Formula & Symmetry & Theory & Remark & Result \\
\hline
Sc$_2$Os & I4/mmm & r²SCAN & - & calculated band gap 0.00 eV \\
NH$_4$Cl$_3$ & P$\bar{4}$2m & the Wannier-Mott model (on r2SCAN's masses and permittivity) & - & excitonic binding energy E$_B$ from the Mott–Wannier model 0.747 eV; Wannier exciton Bohr radius a$_X$ 3.1 Å \\
HfWN & P4/nmm & r²SCAN & - & total magnetic moment per atom 0.00 μ_B/atom \\
LiSnBr$_3$ & P6$_3$ & r2SCAN+rVV10 & - & total magnetic moment per atom 0.00 μ_B/atom \\
LiPd$_2$Al & P4/mmm & r²SCAN & - & total magnetic moment per atom 0.00 μ_B/atom \\
Ca$_2$PbSnSe$_4$ & Cmmm & r2SCAN+rVV10 & without LO-TO splitting & highest-frequency Γ mode without LO–TO splitting 215 cm-1 \\
Sn$_5$O$_2$(PO$_4$)$_2$ & C2 & r²SCAN & - & calculated Kane energy at the minimum direct band gap 2.62 eV \\
ordered Li$_2$BeGe$_{0.5}$Si$_{0.5}$ & P$\bar{6}$m2 & GGA-PBEsol & - & electron-phonon resistivity at 300 K 22.5 μΩ-cm \\
Cu2Se & P43212 & r²SCAN & - & total magnetic moment per atom 0.00 μ_B/atom \\
Zr$_3$Cu & P4/mmm & DFT-LDA & - & total magnetic moment per atom 0.00 μ_B/atom \\
NaMg$_2$Pd$_2$Pt & P4/mmm & r²SCAN & - & mass density 8.06 g/cm3; energy relative to the most stable decomposition products 37 meV per atom; cohesive energy E$_c$ 3.63 eV atom⁻¹; DOS at the Fermi level 0.23 per eV per atom \\
ordered KMnSb$_{0.5}$P$_{0.5}$ & P4mm & r²SCAN & - & cell volume per atom 26.1 A^3/atom \\
2H-WTe2 & P63/mmc & r2SCAN+D4 & - & cell volume per atom 25.9 A^3/atom \\
RbCu$_4$Se$_3$ & P4/mmm & r²SCAN & - & cell volume per atom 20.1 A^3/atom \\
NaAsP2Se6 & R3 & r²SCAN & - & mass density 3.96 g/cm3; energy relative to the most stable decomposition products -22 meV per atom; cohesive energy E$_c$ 2.94 eV atom⁻¹ \\
Ti$_3$Te & Pm$\bar{3}$n & r2SCAN+rVV10 & - & calculated band gap 0.00 eV \\